Calculated properties

A pair made of chlorine replacing oxygen and the oxygen vacancy in monoclinic zirconium(IV) oxide (P2₁/c) (O site (3 × Zr, 2.05–2.16 Å), q = -1) was studied in DFT (r2SCAN), where its QTAIM charge of a single Zr atom 1.9 Å away from the defect centre equals 1.85 e, its QTAIM charge of a single O atom 2.5 Å away from the defect centre equals -1.34 e, its QTAIM charge of a single Zr atom 2.6 Å away from the defect centre equals 2.32 e, its QTAIM charge of a single O atom 2.7 Å away from the defect centre equals -1.36 e, its mean Bader charge on 2 O atoms at 2.8 Å from the defect centre equals -1.33 e and its QTAIM charge of a single Zr atom 2.9 Å away from the defect centre equals 2.15 e. A Zr atom (in C7H11NZr; bonded to N and 5 C, and to 3 O of the surface) of the adsorbed product of the step O-H* + O-Zr(C5H5)(NMe2)2* → (O)2Zr(C5H5)(NMe2)* + HNMe2 (earlier: ZrCp(NMe2)3 binds at O-H and loses NMe2 as HNMe2) on hydroxyl-covered hexagonal La₂O₃(0001) bearing 10.0 OH groups per square nanometer (adsorbate coverage of 0.83 per nm²) was studied in r2SCAN on r2SCAN+rVV10 geometries (remark: one of several forms of this termination; the surface is metastable, as it has a lower form; the product may have lower forms), where its initial-state Bader charge of Zr (no core hole) equals 2.43 e.